Simulation summary

Q: What does r²SCAN+U give for Sr5V3O13 in P63/m?
A: The volume is 15.5 Å³/atom.

Task: estimate the r²SCAN result for GaAl₇O₁₂ in R-3.
Answer: volume 8.6 Å³/atom